Crystal	Space group	Case	Method	Remark	Result
ε-dititanium nitride	No. 136	neutral vacant Ti site, Ti-rich limit, 24-atom supercell	r²SCAN	-	formation enthalpy 3.84 eV
BaCaCu2Si2	P-3m1	neutral Si-on-Cu antisite, 24-atom cell	r²SCAN	-	N(E) within ~0.4 eV of EF 0.471 states/eV per atom
tetragonal NiLaGe3	No. 107	-	r²SCAN	-	average volume per atom 18.8 Å³ per atom
K2SiH6	P-3m1	neutral Si vacancy, 54-atom cell, from the pure elements	r²SCAN	-	formation enthalpy 2.13 eV
orthorhombic TlCO2H (001)	No. 52	film thickness 8.7 Å	WC	-	ionization potential 6.12 eV
ZrTi4N2	R-3m	-	HSE06	-	N(E) within ~0.4 eV of EF 0.682 states/eV per atom
orthorhombic In3Mg2Ca3 (010)	No. 71	film thickness 7.4 Å	PET-OMat-S (machine-learned potential)	-	surface energy γ 0.56 J/m²
SrGeF	-	film, in (11-20) orientation,, approximately 8 Å thick, indexed in the ordered unit cell, with Pb on the outermost Ge sites	PBEsol	-	CBM depth below vacuum 3.17 eV
BaSrFeO4	Cmcm	neutral H interstitial, 28-atom cell, from the pure elements	PBEsol	-	formation enthalpy -0.12 eV
hexagonal CuCaSb	No. 194	neutral interstitial H, vs. pure elements, 24 atoms/cell	mBEEF	doubtful: it includes the strain energy of another functional's geometry	formation enthalpy 0.54 eV
rhombohedral GaAcF6 (11-20)	No. 166	film thickness 3.6 Å	HSE06	-	nearest-neighbor distance averaged over all atoms 1.976 angstrom; extent of the slab's atomic coordinates along the surface normal 2.526 angstrom; smallest interatomic separation 1.897 angstrom
orthorhombic Al3Pt3ZrHf2	No. 38	-	r²SCAN	doubtful: the cells may differ in a second way, such as a distortion that only some of them made, so their differences needn't come from the stated change	nearest-neighbor distance averaged over all atoms 2.653 angstrom; lattice parameter along the a axis 3.986 angstrom; b 11.73 angstrom; length of lattice vector c 6.715 angstrom; average distance from Hf to its 11 nearest neighbors 2.982 angstrom